First-principles data

We ran AM05 on InBSb2 in R3m (at 3 GPa) and found that its mean density of states in a window of roughly ±0.2 eV centred on EF is 0.255 states/eV per atom and its average electron speed at the Fermi level is 5.233 10⁵ m/s.
We ran r²SCAN on rock-salt titanium mononitride (+1.5% uniaxial strain along [111]) and found that its mean density of states in a window of roughly ±0.2 eV centred on EF is 0.418 states/eV per atom and its average electron speed at the Fermi level is 7.138 10⁵ m/s.
We ran GGA-PBE on Co6NbTi in P4/mmm (-1% uniaxial strain along [001]) and found that its mean density of states in a window of roughly ±0.2 eV centred on EF is 1.092 states/eV per atom.
When Cu3Sn in P-6m2 is calculated with GGA-PBEsol, the mean density of states in a window of roughly ±0.2 eV centred on EF is 0.379 states/eV per atom.